Computed values

[PET-OMat-S (machine-learned potential)] Ca2Zn4B4ON [#65], same cell size and shape as Ca2Co4B4ON: lowest optical phonon at the zone centre (negative if imaginary) = -59.49 cm⁻¹
[MS-B86bl] CsRb2Ir3S6 [#8], (001)-plane biaxial strain: +1%: energy relative to the unstrained cell = 2.403 meV/atom, mean in-plane stress, positive in tension = 1.815 GPa
[optB88-vdW+U] infinite-layer CaFeO2 [#123], same cell size and shape as CaCuO2: magnetic moment = 0.99 μB/atom
[MS2] Ca2ZnNi2 [#71], (100)-plane biaxial strain: -0.8%: calculated band gap = 0.00 eV